Compound  Symmetry  Case  Theory  Remark  Result
P63/mmc BaAgSb(10-10) on F-43m InAs(110)  -  -  r²SCAN+rVV10  -  interface separation energy 0.513 J m⁻²; minimum atom–atom distance between film and substrate 2.46 Å; interfacial dipole energy -0.682 eV
P6/mmm YbSi2(11-21) on Pm-3m CsCl(110)  -  -  r²SCAN+rVV10 with HSE06 band edges  this method failed a lab check: a barrier's change between two metals on one substrate  n-SBH 1.85 eV; p-SBH 4.74 eV
X1-La2SiO5  -  -  r2SCAN  -  modulus of rigidity 45 GPa; Young's modulus 117 GPa
Ni6GaTe2  No. 107  -  r2SCAN  -  net magnetization 0.0 μB per atom
F-43m CdS(110) on F-43m BAs(110)  -  -  r²SCAN+rVV10  -  interface separation energy 0.849 J m⁻²; minimum atom–atom distance between film and substrate 1.92 Å; interfacial dipole energy -0.502 eV
BiGaO3  No. 54  (012) surface plane  r2SCAN  -  surface energy σ 0.7 J m⁻²
Fm-3m Au(111) on a R-3m RbLaSe2(10-14) substrate, coincidence cell 2  -  -  r²SCAN+rVV10  -  minimum atom–atom distance between film and substrate 2.67 Å; interfacial dipole energy 1.70 eV
Pnma SrZnO2(001) with a P-3m1 Pd3P2S8(0001) overlayer  -  -  r²SCAN+rVV10 with HSE06 band edges  -  ΔEv (film relative to the substrate) -0.992 eV; ΔEc (film relative to the substrate) -2.32 eV
Fm-3m ZrN(100) on a Pca21 ZrO2(100) substrate  -  -  r²SCAN+rVV10  -  minimum atom–atom distance between film and substrate 2.09 Å; interfacial dipole energy -1.87 eV
PtSeS/In2Se3-tet van der Waals heterostructure  -  -  r²SCAN+rVV10  -  interlayer binding energy per unit area 13.1 meV/Å^2; interface spacing 3.39 Å; interface dipole potential step 0.120 eV
MgGaAlTe4  I-4  -  DD-RSH-CAM with spin-orbit coupling  -  theoretical E_gap 2.3 eV
monolayer MoSe2 on Rh(110)  -  -  r²SCAN+rVV10 with HSE06 band edges  this method failed a lab check: a barrier's change between two contacts, against spectra  n-SBH 0.863 eV; p-SBH 0.942 eV
Pna21 CdP2(100) with a Pnma CsPbBr3(010) overlayer  -  -  r²SCAN+rVV10 with HSE06 band edges  -  ΔEv (film relative to the substrate) -0.326 eV; ΔEc (film relative to the substrate) -0.776 eV
Fm-3m RaF2(111) on F-43m GaAs(111)B  -  -  r²SCAN+rVV10  -  interface separation energy 0.375 J m⁻²; minimum atom–atom distance between film and substrate 1.89 Å; interfacial dipole energy -0.906 eV
Im-3m Na(100) on a Pm-3m ThTe(110) substrate  -  -  r²SCAN+rVV10  -  interface separation energy 0.636 J m⁻²; minimum atom–atom distance between film and substrate 3.14 Å; work function of the film minus that of the substrate 0.106 eV
Cmcm ZrSi(010) on Fm-3m TiN(100)  -  -  r²SCAN+rVV10  -  interface separation energy 1.43 J m⁻²; minimum atom–atom distance between film and substrate 1.89 Å; work function of the film minus that of the substrate 1.74 eV